## ordered IrSi₀.₂₅Ge₀.₇₅ (No. 8)
r²SCAN+rVV10 results
energy of formation: -0.32 eV per atom